Computed values

Within r2SCAN, Al_Ga-H complex near the a-Al$_2$O$_3$/a-InGa$_3$Zn$_2$O$_8$ interface (0.3 Å into the a-InGa$_3$Zn$_2$O$_8$ from interface 1) (remark: one site in one model; shallow levels aren't counted) is found to have a stable charge q between the valence and conduction band edges of a-InGa$_3$Zn$_2$O$_8$ of 1 e. the loss of CO from RuBr(CO)$_3$ to give RuBr(CO)$_2$ in the gas phase was studied in ωB97M-V//ωB97X-D3(BJ) (remark: not checked against measurements), where its dissociation energy at 0 K equals 1.22 eV. Within ωB97X-D3(BJ), gaseous RhS⁻ (triplet, anion of: rhodium monosulfide) is found to have a zero-point energy correction of 0.027 eV and an ω$_e$ of 436 cm^-1. Within r2SCAN, SiGe (F-43m) with a substitutional bismuth concentration of 1.5×10²¹ cm⁻³ (6.25% of the germanium sublattice) (ordered alloy, neutral dopants in a periodic supercell, undoped r2SCAN lattice parameters, without SOC) (remark: not checked against measurements) is found to have a ratio of doped to pristine band group velocity at the Fermi level, with supercell folding corrected for of 1.02, a spectral weight of the unfolded band at the Fermi surface of 83 %, a site-projected band weight on Bi (Fermi surface) of 9.1 % and a Fermi-surface band character from the original atom on the dopant site, before substitution of 3.2 %.